Simulation summary

r2SCAN+rVV10 shifted to the HSE06 gap gives C8H10I2 [C2/c, #15] a refractive index at 589 nm (at 18° from c) of 1.79, a refractive index at 589 nm (at 19° from a) of 1.82 and a refractive index at 589 nm (along b) of 1.98.
r2SCAN shifted to the HSE06 gap+SOC gives CsPb2GaF8 [P-1, #2] a refractive index at 589 nm (at 21° from a) of 1.68, a refractive index at 589 nm (at 26° from b) of 1.70 and a refractive index at 589 nm (nearly perpendicular to the ab plane) of 1.72.
r2SCAN+rVV10 shifted to the HSE06 gap predicts that Cs2RaBr4 [I-42d, #122] has a refractive index at 589 nm (across c) of 1.80 and a refractive index at 589 nm (along c) of 1.79.
r2SCAN+U shifted to the HSE06 gap predicts that Ba3Nb2VO9 [P-3m1, #164] has a refractive index at 589 nm (across c) of 4.67 and a refractive index at 589 nm (along c) of 3.96.
r2SCAN shifted to the HSE06 gap gives BaTeO3 [P21/m, #11] a refractive index at 589 nm (at 8° from c) of 1.89, a refractive index at 589 nm (along b) of 2.02 and a refractive index at 589 nm (nearly perpendicular to the bc plane) of 2.06.
r2SCAN+rVV10 shifted to the HSE06 gap gives BaAg2RuBr8 [P-1, #2] a refractive index at 589 nm (at 30° from b) of 1.79, a refractive index at 589 nm (at 32° from c) of 2.11 and a refractive index at 589 nm (at 60° from a) of 2.30.
r2SCAN+U shifted to the HSE06 gap predicts that Rb3Co2PaO6 [C2/m] has a refractive index at 589 nm (perpendicular to the ab plane) of 1.90, a refractive index at 589 nm (along b) of 1.99 and a refractive index at 589 nm (along a) of 1.99.
r2SCAN shifted to the HSE06 gap+SOC gives Tl2PbOsO6 [R-3, #148] a refractive index at 589 nm (across c) of 2.56 and a refractive index at 589 nm (along c) of 2.70.
r2SCAN+U shifted to the HSE06 gap gives BaFeTeO6 [P312, #149] a refractive index at 589 nm (across c) of 2.14 and a refractive index at 589 nm (along c) of 2.01.
r2SCAN shifted to the HSE06 gap predicts that Na4CuPd3O8 [C2/m, #12] has a refractive index at 589 nm (at 29° from a) of 2.27, a refractive index at 589 nm (along b) of 2.70 and a refractive index at 589 nm (at 58° from c) of 2.98.
r2SCAN+U shifted to the HSE06 gap predicts that Ti2O2(PO4) [C2/m, #12] has a refractive index at 589 nm (along b) of 1.60, a refractive index at 589 nm (nearly perpendicular to the bc plane) of 1.82 and a refractive index at 589 nm (at 9° from c) of 2.98.
r2SCAN+rVV10 shifted to the HSE06 gap gives Ag2InAsTe4 [I-4] a refractive index at 589 nm (across c) of 3.45 and a refractive index at 589 nm (along c) of 3.99.
r2SCAN shifted to the HSE06 gap gives NaCuHfS3 [P21/m, #11] a refractive index at 589 nm (at 28° from a) of 2.52, a refractive index at 589 nm (along b) of 2.86 and a refractive index at 589 nm (at 45° from c) of 2.94.
r2SCAN+U shifted to the HSE06 gap predicts that Li2CaMoF8 [I-4, #82] has a refractive index at 589 nm (across c) of 1.61 and a refractive index at 589 nm (along c) of 1.62.
r2SCAN shifted to the HSE06 gap predicts that NaAlSn2F8 [P-1, #2] has a refractive index at 589 nm (at 14° from a) of 1.60, a refractive index at 589 nm (at 24° from b) of 1.63 and a refractive index at 589 nm (nearly perpendicular to the ab plane) of 1.66.
r2SCAN+rVV10 shifted to the HSE06 gap predicts that Ba2ZnPuS5 [Cmc21, #36] has a refractive index at 589 nm (along a) of 2.69, a refractive index at 589 nm (along b) of 2.57 and a refractive index at 589 nm (along c) of 2.44.
r2SCAN+rVV10 shifted to the HSE06 gap predicts that CsMg4Sb3 [P4/mmm] has a refractive index at 589 nm (across c) of 3.31 and a refractive index at 589 nm (along c) of 3.34.
r2SCAN shifted to the HSE06 gap+SOC gives CsRbMgPb [P21/m, #11] a refractive index at 589 nm (at 52° from a) of 2.89, a refractive index at 589 nm (along b) of 2.90 and a refractive index at 589 nm (at 37° from c) of 2.37.
r2SCAN shifted to the HSE06 gap predicts that Cu(PF6)F [Imma, #74] has a refractive index at 589 nm (along a) of 1.42, a refractive index at 589 nm (along b) of 1.36 and a refractive index at 589 nm (along c) of 1.37.
r2SCAN shifted to the HSE06 gap predicts that Cs3IO5 [Cmcm, #63] has a refractive index at 589 nm (along a) of 1.77, a refractive index at 589 nm (along b) of 1.73 and a refractive index at 589 nm (along c) of 1.76.
r2SCAN shifted to the HSE06 gap predicts that Na3LiP2O7 [C2221, #20] has a refractive index at 589 nm (along a) of 1.54, a refractive index at 589 nm (along b) of 1.54 and a refractive index at 589 nm (along c) of 1.53.
r2SCAN shifted to the HSE06 gap predicts that K2HoScS4 [P2/m, #10] has a refractive index at 589 nm (perpendicular to the ab plane) of 2.21, a refractive index at 589 nm (along b) of 2.37 and a refractive index at 589 nm (along a) of 2.37.
r2SCAN shifted to the HSE06 gap gives Bi2TiO5 [C2/c, #15] a refractive index at 589 nm (along b) of 2.27, a refractive index at 589 nm (along c) of 2.29 and a refractive index at 589 nm (perpendicular to the bc plane) of 2.30.
r2SCAN+rVV10 shifted to the HSE06 gap gives C16H12N2S2 [P21/m] a refractive index at 589 nm (at 48° from a) of 1.70, a refractive index at 589 nm (along b) of 2.42 and a refractive index at 589 nm (at 28° from c) of 2.59.